Formula & Symmetry & Functional & Result \\
\hline
CaY2 & No. 139 & r²SCAN & mean atoms-in-molecules (AIM) basin volume for Ca 21.0 Å^3; mean atoms-in-molecules (AIM) basin volume for Y 41.6 Å^3 \\
LaY2Au2Zn2Si4 & No. 71 & r²SCAN & mean atoms-in-molecules (AIM) basin volume for La 22.0 Å^3; mean atoms-in-molecules (AIM) basin volume for Y 16.5 Å^3; mean atoms-in-molecules (AIM) basin volume for Au 21.7 Å^3; mean atoms-in-molecules (AIM) basin volume for Zn 19.3 Å^3; mean atoms-in-molecules (AIM) basin volume for Si 20.0 Å^3 \\
BaYbCdSb2 & Cmc21 & r2SCAN+rVV10 & mean atoms-in-molecules (AIM) basin volume for Ba 30.3 Å^3; mean atoms-in-molecules (AIM) basin volume for Yb 18.6 Å^3; mean atoms-in-molecules (AIM) basin volume for Cd 24.4 Å^3; mean atoms-in-molecules (AIM) basin volume for Sb 43.9 Å^3 \\
Ac3SiSe2 & No. 71 & r2SCAN+rVV10 & mean atoms-in-molecules (AIM) basin volume for Ac 27.7 Å^3; mean atoms-in-molecules (AIM) basin volume for Si 39.8 Å^3; mean atoms-in-molecules (AIM) basin volume for Se 36.1 Å^3 \\
Ba2CuUO6 & No. 87 & r2SCAN+U & mean atoms-in-molecules (AIM) basin volume for Ba 22.7 Å^3; mean atoms-in-molecules (AIM) basin volume for Cu 9.4 Å^3; mean atoms-in-molecules (AIM) basin volume for U 13.6 Å^3; mean atoms-in-molecules (AIM) basin volume for O 13.4 Å^3 \\
C12H8N4Nd2O14 & No. 15 & r2SCAN+rVV10 & mean atoms-in-molecules (AIM) basin volume for Nd 16.0 Å^3; mean atoms-in-molecules (AIM) basin volume for C 7.2 Å^3; mean atoms-in-molecules (AIM) basin volume for O 16.4 Å^3; mean atoms-in-molecules (AIM) basin volume for N 14.6 Å^3; mean atoms-in-molecules (AIM) basin volume for H 3.0 Å^3 \\
LaSc2Ni9 & No. 166 & r²SCAN & mean atoms-in-molecules (AIM) basin volume for La 18.8 Å^3; mean atoms-in-molecules (AIM) basin volume for Sc 10.7 Å^3; mean atoms-in-molecules (AIM) basin volume for Ni 13.7 Å^3 \\
Ti5Ta2Pd & Fmm2 & r²SCAN & mean atoms-in-molecules (AIM) basin volume for Ti 12.4 Å^3; mean atoms-in-molecules (AIM) basin volume for Ta 24.2 Å^3; mean atoms-in-molecules (AIM) basin volume for Pd 23.9 Å^3 \\
Y2Ga3Ge & No. 25 & r²SCAN & mean atoms-in-molecules (AIM) basin volume for Y 16.8 Å^3; mean atoms-in-molecules (AIM) basin volume for Ga 21.7 Å^3; mean atoms-in-molecules (AIM) basin volume for Ge 24.7 Å^3 \\
C28H24N8O10Zn & No. 2 & r2SCAN+rVV10 & mean atoms-in-molecules (AIM) basin volume for Zn 9.3 Å^3; mean atoms-in-molecules (AIM) basin volume for C 9.0 Å^3; mean atoms-in-molecules (AIM) basin volume for O 16.7 Å^3; mean atoms-in-molecules (AIM) basin volume for N 13.6 Å^3; mean atoms-in-molecules (AIM) basin volume for H 4.2 Å^3 \\
Hf2Co3Ga4 & No. 69 & r²SCAN & mean atoms-in-molecules (AIM) basin volume for Hf 14.3 Å^3; mean atoms-in-molecules (AIM) basin volume for Co 13.0 Å^3; mean atoms-in-molecules (AIM) basin volume for Ga 15.7 Å^3 \\
Y3Mg7Ir4 & No. 12 & r²SCAN & mean atoms-in-molecules (AIM) basin volume for Y 16.8 Å^3; mean atoms-in-molecules (AIM) basin volume for Mg 7.8 Å^3; mean atoms-in-molecules (AIM) basin volume for Ir 44.8 Å^3 \\